Computed values

SrMgPd2Ga (I-4m2), neutral Pd-on-Ga antisite, 25-atom cell; r2SCAN; mean outward displacement of first-shell atoms from the defect site 0.207 angstrom; max. displacement of host atoms 0.207 angstrom
InMg₂Nb (P4/mmm), point defect Zn_In, 1 in 8; r2SCAN+SOC; average DOS within approximately ±0.4 eV of the Fermi level 0.375 states/eV per atom
AlAuNiZr (P-3m1), (10-10) surface, 14.7 Å film; LDA; average DOS within approximately ±0.2 eV of the Fermi level 0.639 states/eV per atom
Mg₂NiO₃ (P-3m1), (11-20) surface, 7.5 Å film; r2SCAN; surface formation energy 2.40 J m⁻²
AuKSe₂ (P4/mbm), point defect V_Au⁰, 32-atom cell; HSE06 (remark: doubtful); M_tot per cell 0.000 μB; largest local magnetic moment (spin contribution) 0.000 μB
Ti4CSb2 (I4/mmm), (001) surface, 21.0 Å film; PBEsol; calculated electronic band gap 0.00 eV
AgAu₄Cu₂Sn₅ (P3m1), point defect Ga_Au (site 2 of 4), 1 in 12; r2SCAN; lattice parameter a 4.261 angstrom; cell parameter along the c axis 16.07 angstrom; avg. dopant–NN distance (8 neighbors) 2.851 angstrom; relative change in volume per atom 0.122 %
FeSiU (Pnma); LDA; calculated electronic band gap 0.00 eV
BPSe4 (I-4); PBEsol; orientationally averaged effective hole mass (harmonic average) 0.372 m_e; Voigt–Reuss–Hill shear modulus 20.39 GPa; E_Hill 50.07 GPa; stiffness matrix element C11 59.47 GPa; stiffness matrix element C12 -0.18 GPa
In2GaAl3As6 (P1), Tl substituting for Al (site 2 of 3), 1 in 12; LDA (remark: doubtful: it includes the strain energy of another functional's geometry); substitution energy E_sub 1.39 eV
AuI₄K (P2₁/c), point defect V_K⁰, 24-atom cell, from the pure elements; r2SCAN-L (remark: doubtful: it includes the strain energy of another functional's geometry); energy of formation 3.95 eV
Mg3HgZn2Te6 (P3m1), neutral Te vacancy (site 3 of 6), 36-atom cell, from the pure elements; PBEsol; energy of formation 3.04 eV